First-principles data

According to r2SCAN meta-GGA, Y4Rh2CuGa [P4/mmm, tetragonal] has a width of hyperbolic range of 0.00 eV and a mean interband ε2 from 800 to 2500 nm of 25.